HSE06 gives an Arᵢ center in t-zirconium(IV) oxide (chemical potentials referenced to the elemental phases) (remark: a lower state may be missing; not checked against measurements) a defect formation energy of the +4 charge state for E_F at the valence band edge of -0.24 eV.
ωB97X-D3(BJ) gives the transition state of the gas-phase protolysis SiCl(CH3)3 + CH3C(O)OH → SiCl(CH3)2(OC(CH3)(O)) + CH4 (on the singlet surface) an imaginary-mode wavenumber (magnitude) of 1121 cm⁻¹ and a net Hirshfeld charge on the first reactant moiety of 0.01 e.
r²SCAN gives an O atom (bonded to 1 In and 3 Zn; 2.59 Å from the defect) at interstitial H (charge -1; as a hydroxyl; nearest metals Zn at 2.3 Å, Zn at 2.7 Å, Zn at 2.7 Å, Ga at 2.8 Å and In at 2.8 Å) in amorphous phase of In-Ga-Zn-O with 1:1:4 cation stoichiometry (remark: not checked against measurements; a learned potential made the glass; metals trap two of the electrons, and in HSE06 such forms are almost never as stable as charge +1; includes a lasting rearrangement of the glass; without the cell's charged background, about 0.2 eV higher per unit of positive charge; with the core hole its sign may differ) an initial-state O 1s binding energy relative to the average for oxygen in the defect-free film of -0.18 eV and an initial-state contribution to the O 1s binding energy shift, referenced to the same atom with no defect present of 0.01 eV.
r²SCAN gives an W atom dissolved interstitially in amorphous Al₃O₃N (charge state +2, ground-state site in each structural model, averaged over models) (remark: a learned potential made the glass) a QTAIM charge of W of 1.08 e and a total magnetic moment of 2 Bohr magnetons.
HSE06 ΔSCF on r2SCAN+rVV10 geometries predicts that a C atom (in CH3; bonded to 3 H, and to C of the surface) of reacted AlMe3 (split into C2H6Al (on O) and C2H6 (with CH3 from the slab, with no bond to the surface)) on α-cristobalite SiO2(101) with 4.9 OCH3 per nm² (coverage 0.61 per nm²) (remark: its lab check passed, but had no case like this; other products may be lower) has a C 1s core-level binding energy (CLBE, from the surface's pre-adsorption vacuum level, aligned to one measured peak) of 289.15 eV.
r²SCAN predicts that B migration by the interstitial mechanism in Ti2N in P42/mnm (at the highest saddle for diffusion in three dimensions, B next to 6 Ti, host N displaced off the lattice sites) has a minimum B-Ti distance of 2.02 angstrom, a shortest distance from B to the ideal lattice position of a remaining Ti atom of 1.70 angstrom and a distance from B to the nearest N vacancy of 2.3 angstrom.
HSE06 on r2SCAN+rVV10 geometries predicts that HfSSe(S-Hf-Se)/SnS₂ in AbC AbC stacking, HfSSe on top and its atoms listed from the bottom (stacking sequence read from the bottom up, capital letters denote anions, lattice-matched by strain) (remark: not checked against measurements) has a valence band maximum at the Γ point with respect to the top-surface vacuum level of -6.333 eV, a layer 1 character of the valence-band maximum (bottom layer = 1) of 0.00 %, a layer 2 character of the valence-band maximum (bottom layer = 1) of 100 %, a vacuum-aligned CBM at M (top-side vacuum reference) of -5.039 eV, a layer-projected weight of the conduction band minimum (CBM) on layer 1 from the bottom of 56 % and a layer-projected weight of the conduction band minimum (CBM) on layer 2 from the bottom of 44 %.
r²SCAN gives an Ag atom dissolved interstitially in amorphous Si₂N₂O (defect charge +1, ensemble average over cells) (remark: not checked against measurements; a learned potential made the glass; the guest binds to a flaw of the glass in some cells) a ΔE‡ for 10 Å migration from the lowest-energy site of 2.37 eV.
PBEsol gives the band of the skeletal bend at C bonded to three C and Ru (mixed with the skeletal bend at Ru bonded to five C and two Si; the lower in wavenumber of 2 such; one mode per cell) at the reacting site after the step Si-H* + Ru(EtCp)(dmpd) → Si-Ru(EtCp)* + Hdmpd (dmpd = 2,4-dimethylpentadienyl) on H-passivated Si(100)-2×1 surface made up of H–Si–Si–H dimers (supercell cross-section 1.2 nm²) (remark: the product may have lower forms) a ν̃_harm of 432 cm⁻¹.
transition-state theory on ωB97M-V//r2SCAN+rVV10 gives the etch step *Al + *OH + HF(g) → *Al-F + H2O(g) (HF turning OH into H2O) on amorphous Al₂O₃ with an OH coverage of 7.2 nm⁻² (1.11 nm^2 surface supercell) (remark: not checked against measurements; a barrierless path may exist; one patch of a glass that a learned potential made; other bonds change too; the products lie above the transition state; the surface is metastable, as it has a lower form) a base-10 logarithm of the forward rate per unoccupied site in s⁻¹, from the gas at 1 Torr, 600 °C of 4.2, a log10(k/s⁻¹) from the adsorbed state at 25 °C of 6.7, a log10(k/s⁻¹) from the adsorbed state at 250 °C of 8.7 and a log10(k/s⁻¹) from the adsorbed state at 600 °C of 9.8.
RPBE gives Si at the Σ11 (332)[1-10] symmetric tilt grain boundary in bcc W (one solute atom per 0.94 nm²) (remark: the same calculation in r2SCAN missed its lab check) an E_seg at the most favorable segregation site, relative to a substitutional site in bulk W (negative if bound) of -1.16 eV.
r²SCAN predicts that diplatinum silicide in No. 139 (under uniaxial tension along [001], all other stress components relaxed) (remark: past the first instability in r2SCAN) has a true stress at 32.5% tensile strain of 34.5 GPa, a true stress at 35% tensile strain of 35.0 GPa, a true stress at 37.5% tensile strain of 35.2 GPa, a true stress at 40% tensile strain of 35.3 GPa, a true stress at 42.5% tensile strain of 35.2 GPa and a true stress at 45% tensile strain of 34.9 GPa.
HSE06 on r2SCAN geometries predicts that the O atom (of those within 4 Å) whose 1s level changes most at an O vacancy holding one H (charge -1; with two electrons trapped on metals) in amorphous In-Ga-Zn oxide (In:Ga:Zn = 1:2:1) (remark: such values missed their lab check; a learned potential made the glass; some sites may ionize in a larger cell; some sites aren't minima in HSE06; some sites include a lasting rearrangement of the glass; most sites are probably less stable than at charge +1) has an average absolute quadrupolar coupling constant C_Q of O-17, 4 sites bonded to 1 In, 1 Ga and 1 Zn of 3.99 MHz.
LDA predicts that ZrSSe(Se-Zr-S)/SnS₂ in AbC CbA stacking, ZrSSe on top and its atoms listed from the bottom (stacking sequence read from the bottom up, capital letters denote anions, lattice-matched by strain) (remark: not checked against measurements) has an energy measured from that of the AbC AcB stacking sequence of 62.86 meV per unit cell, an interlayer separation measured between the facing planes of atoms of 3.525 angstrom and a potential step ΔV (upper minus lower vacuum) of -62.8 mV.
r2SCAN+rVV10//rev-vdW-DF2 predicts that the Langmuir–Hinshelwood step HCOOH* + Cl* → HCOO* + HCl* on the (111) surface of Ir precovered with 7.8 Cl per nm² (cell cross-section 1.03 nm^2) (remark: not checked against measurements; the search may have missed a lower arrangement of the layer) has a Δ_rE for separately adsorbed species of 0.06 eV.
TASK predicts that near-interface Ga vacancy in a pseudomorphic Al₀.₅Ga₀.₅N/GaN(0001) heterostructure (3.5 Å deep in Al₀.₅Ga₀.₅N, from interface 2 (N-polar (000-1) GaN against Al₀.₅Ga₀.₅N), 4-fold N coordinated) (remark: one site in one model; the same calculation in HSE06 missed its lab check) has a Hubbard U of the defect level, U_eff, with q = -1 as the middle charge state of 0.47 eV and a Hubbard U of the defect level, U_eff, with q = -2 as the middle charge state of 0.35 eV.
HSE06 predicts that oxygen vacancy (V_O) close to the interface between amorphous HfO₂ and amorphous Al₂O₃ (layer: amorphous Al₂O₃, distance from interface 1: 0.1 Å, bonded atoms: 1 Al + 2 Hf) (remark: one site in one model; the defect moves or rebonds away from this site) has a net magnetic moment (spin only) in charge state +2 of 0.00 Bohr magnetons and a shortest Hf···Hf separation across the vacancy, charge state +2 of 3.18 angstrom.
RPBE gives Ru on the Ni site at the Σ11 (113)[1-10] symmetric tilt grain boundary in fluorite NiSi₂ (one impurity atom per 0.72 nm²) (remark: not checked against measurements) an energy of the solute at its most stable segregation site minus that on a substitutional site in bulk NiSi₂ of -0.17 eV.
ωB97M-V/SMD//B3LYP-D4 predicts that the breaking of the Si-O bond in a cluster model of SiO₂, SiF₃-OSi(OH)₃, on reaction with HF in the aqueous phase (4 added explicit waters, c(etchant) = 1 mol/L, along the associative path) (remark: this method missed its lab check) has an electronic energy change from the isolated reactants to intermediate 3 (adduct) of -91.8 kJ mol⁻¹, a ΔE_elec of TS4 (Si–O cleavage) vs. separated reactants of -64.0 kJ mol⁻¹ and an electronic energy of the product complex relative to the isolated reactants of -75.9 kJ mol⁻¹.
G0W0@ωB97X-D3(BJ)//ωB97X-D3(BJ) gives gaseous Zn(OH)2 (name: dihydroxozinc) an ionisation energy of occupied level 1, counted from the highest, degenerate levels grouped of 11.3 eV.
rev-vdW-DF2 predicts that adsorbed layer of N atoms on Rh(100) (cell cross-section 1.16 nm^2) (remark: the surface itself rearranges; at best metastable in rev-vdW-DF2; may be far too high, as forms that rebuild the surface were set aside) has an average formation energy per adsorbed species at 15.5 per square nanometre, relative to N₂ in the gas phase of 0.50 eV.
r²SCAN predicts that the N_{O}-Zr_{La} associate in hexagonal lanthanum sesquioxide in No. 164 (charge 0, at a 4-fold site of O, C3v symmetry, local vibrational mode: the highest of 2, mainly a stretch of Zr-N) (remark: its lab check passed, but had no case like this) has a harmonic wavenumber shift Δν for ¹⁵N-for-¹⁴N substitution at the defect's nitrogen atom of -16.3 cm⁻¹.
RPBE on rescaled r2SCAN geometries gives the bound O–vacancy pair, with the vacancy on the Ru site, in TiRu in No. 221 (remark: not checked against measurements) a log10 of the vacancy-to-host-atom ratio at which half of the oxygen is trapped at 100 °C of -32.6, a log10 of the vacancy-to-host-atom ratio at which half of the oxygen is trapped at 400 °C of -18.2 and a log10 of the vacancy-to-host-atom ratio at which half of the oxygen is trapped at 800 °C of -11.6.
r2SCAN ΔSCF on r2SCAN+rVV10 geometries predicts that an O atom (bonded to C; O-C 1.16 Å) of intact adsorbed dicobalt hexacarbonyl tert-butylacetylene on pristine (0001) facet of β-phase Si₃N₄ (adsorbed at a surface density of 0.67 × 10¹⁴ per cm²) (remark: not checked against measurements; the surface is metastable, as it has a lower form; partly dissociated, with a bond stretched by over 18%; at best metastable, as a reacted form is lower; a bond of the surface opens) has a core-level O 1s binding-energy shift (relative to O bonded to C in gaseous CCTBA) of -1.83 eV, an initial-state part of the O 1s shift (relative to O bonded to C in gaseous CCTBA) of -0.42 eV and a final-state (screening) part of the O 1s shift (relative to O bonded to C in gaseous CCTBA) of -1.41 eV.
r2SCAN+rVV10 predicts that the etch step (*Si)GeF3 + F(g) → *Si• + GeF4(g) (F• breaking the last Ge-Si back bond, from the Ge side; once the site has reacted with 2 F2) on Si₀.₅Ge₀.₅(100)(2×1) with one F per dimer atom (at a site where one Ge atom starts bonded to F at 1.70, F at 1.75, F at 1.75, F at 2.28, Si at 2.37 Å, 1.22 nm² cell) (remark: not checked against measurements; one random arrangement of the alloy) has an energy change of reaction, separated reactants to products after desorption of -2.61 eV.
rev-vdW-DF2 predicts that CH₃CH₂I adsorbed on N(CH₃)₂-precovered Mo(110) with 4.5 N(CH₃)₂ per nm² (cell cross-section 1.12 nm^2) (remark: this method missed its lab check on clean surfaces; the program warned about an electronic state; the layer rearranges into a higher form than its reference, and a lower one may exist) has an adsorption energy ΔE_ads (exothermic negative) of -0.60 eV and an adsorption energy relative to that on the clean surface (positive = destabilized) of 0.81 eV.
B3LYP-D4/C-PCM predicts that the second intermediate in the aqueous cleavage of the Ge-Ge bond of GeH(GeH3)(OH)-GeH3 (a cluster model of germanium) by OH⁻ with N(CH3)4⁺ (3 further explicit waters, etchant at 1 mol/L, its parts already together, associative path; at this point: with the bond broken and a new group on the center) has an interatomic distance r(Ge-Ge) for the bond to the departing group of 4.386 angstrom.
r²SCAN gives an O atom (bonded to 2 In, 1 Ga and 1 Zn; 2.81 Å from the defect) at an O vacancy holding one H (charge +1; as H on metal; the missing O was bonded to 2 Ga and 1 Zn; nearest metals Ga at 1.9 Å, Ga at 1.9 Å, Zn at 2.3 Å, Zn at 3.6 Å and Zn at 3.7 Å) in amorphous In-Ga-Zn oxide (In:Ga:Zn = 1:4:1) (remark: such values missed their lab check; a learned potential made the glass) a nuclear quadrupole coupling constant C_Q of ¹⁷O of 2.64 MHz and an EFG asymmetry parameter η of 0.51.
r²SCAN predicts that a W atom (bonded to 1 O at 2.06 Å and 10 W at 2.69 to 3.25 Å; bonded to the added O; 4.4 Å into the electrode from the electrode's other outer plane) at interstitial O (3.3 Å into the electrode from the electrode's outer plane) in a stack of W(110)/a-Al₂O₃/W(110) MIM structure with 6.2 added oxygen atoms per nm² (remark: one small model of the interface; the stack has a lower, rebuilt form) has a net atomic charge of W from Bader analysis of the ground state of 0.26 e.
G0W0@ωB97X-D3(BJ)//ωB97X-D3(BJ) gives gaseous PtCl (name: platinum monochloride) (remark: not checked against measurements) an ionisation energy of occupied level 1, counted from the highest, degenerate levels grouped of 9.6 eV, an ionisation energy of occupied level 2, counted from the highest, degenerate levels grouped of 9.7 eV, an ionisation energy of occupied level 3, counted from the highest, degenerate levels grouped of 10.1 eV, an ionisation energy of occupied level 4, counted from the highest, degenerate levels grouped of 10.5 eV, an ionisation energy of occupied level 5, counted from the highest, degenerate levels grouped of 12.2 eV and an ionisation energy of occupied level 6, counted from the highest, degenerate levels grouped of 13.0 eV.
r²SCAN gives P substituting for Mo at the coincidence interface of tetragonal MoSi2(110) with Ti(0001) (one solute atom per 0.71 nm², matched at 4:9 surface cells, rotated by 0.1°, Ti strained by 2.8% and 2.5%) (remark: not checked against measurements; an idealized interface, with no sites tried inside the Ti; the conductor would break within itself first) a free-surface segregation energy from a substitutional site in bulk MoSi₂ (negative if bound), solute on the MoSi₂ fracture surface of -4.43 eV.
LDA on r2SCAN geometries predicts that the CTB on (111) in cadmium(II) selenide in No. 216 (rotation twin) has a change in electron potential energy across the fault in the direction of the cation face of 0.020 eV.